## a Si vacancy near the interface of HfO2 on Si(001), 4.6 Å into the Si from interface 2, the lower (001) face of Si against HfO2, at a site bonded to 4 Si
TASK results
remark: one site in one model; a nearby site is lower; a lower state of another sort isn't counted; the defect moves or rebonds away from this site; not converged with the cell's size; the same calculation in HSE06 missed its lab check
thermodynamic charge-state transition energy (0/-1) from the top of the silicon valence band: 0.81 eV
thermodynamic charge-state transition energy (-1/-2) from the top of the silicon valence band: 0.90 eV